Simulation summary

- trigonal LaZrNi2Ge2 [P-3m1, no. 164], (11-20)-oriented surface, film 6.3 angstroms in thickness: r2SCAN+rVV10 surface formation energy 1.91 J/m^2
- Co4PdAl5 [P4/mmm], (101) surface, 5.5 Å film: LDA+SOC (remark: doubtful: it includes the strain energy of another functional's geometry) surface formation energy 2.98 J/m^2
- tetragonal Zr4NbGa3 [I4/mcm, no. 140], (101)-oriented surface, film 4.7 angstroms in thickness: PBEsol surface formation energy 1.87 J/m^2
- monoclinic Ag2CdGeSe3Te [Cm, no. 8], (010)-oriented surface, film 8.4 angstroms in thickness: LDA (remark: doubtful: it includes the strain energy of another functional's geometry) surface formation energy 0.48 J/m^2
- ZrAgAl [P-6m2], (11-20) surface, 4.5 Å film: HSE06 (remark: doubtful: it includes the strain energy of another functional's geometry) surface formation energy 1.57 J/m^2
- Ni3CuSn3 [Cm], (010) surface, 8.1 Å film: LDA (remark: doubtful: it includes the strain energy of another functional's geometry) surface formation energy 1.31 J/m^2
- CuInSTe [Cc], (010) surface, 12.4 Å film: HSE03 (remark: doubtful: it includes the strain energy of another functional's geometry) surface formation energy 0.34 J/m^2
- RuAsSe [P21/c], (100) surface, 11.2 Å film: HSE06 (remark: doubtful: it includes the strain energy of another functional's geometry) surface formation energy 1.17 J/m^2
- tetragonal YbNi2B2C [I4/mmm, no. 139], (100)-oriented surface, film 6.9 angstroms in thickness: MACE-MPA-0 (machine-learned potential) surface formation energy 1.83 J/m^2
- tetragonal Na4UO5 [I4/m, no. 87], (001)-oriented surface, film 6.9 angstroms in thickness: HSE06 surface formation energy 0.52 J/m^2
- tetragonal ordered HgS0.5Se0.5 [I-42d, no. 122], (110)-oriented surface, film 8.5 angstroms in thickness: LDA (remark: doubtful: it includes the strain energy of another functional's geometry) surface formation energy 0.32 J/m^2
- tetragonal Pt2Sn [I4/mmm, no. 139], (100)-oriented surface, film 9.8 angstroms in thickness: PET-MAD-S 1.6 (machine-learned potential) surface formation energy 1.47 J/m^2